Simulation summary

Crystal; System; Theory; Remark; Result
SiH2Cl2 adsorbed on the Si-terminated (011) surface of MnP-type RhSi (axes b < a < c) with 20.2 Rh per nm² adsorbed beforehand; cell cross-section 1.58 nm^2; rev-vdW-DF2; "an adsorbed state may be short-lived; it may split as it lands"; "minimum bond length from adsorbed-species chlorine to surface rhodium 2.45 angstrom; Cl–Si bond distance in the adsorbate 2.09 angstrom; Si–H bond distance in the adsorbate 1.48 angstrom"
SiHCl2 adsorbate on Rh(100); -; rev-vdW-DF2; -; "minimum bond length from adsorbed-species chlorine to surface rhodium 2.48 angstrom; minimum bond length from adsorbed-species silicon to surface rhodium 2.27 angstrom; Cl–Si bond distance in the adsorbate 2.24 angstrom; Si–H bond distance in the adsorbate 1.49 angstrom"